Simulation summary

| formula | space group | method | result |
|---|---|---|---|
| BaSrNi4Sn2 | P-6m2 | r²SCAN | ε2^inter(3 eV) 5.8; ε2^inter(5 eV) 4.3 |
| YCuSn | P63mc | r²SCAN | main component Vzz of the EFG tensor at Sn 7.59 ×10²¹ V/m²; EFG asymmetry parameter η at the Sn site 0.00 |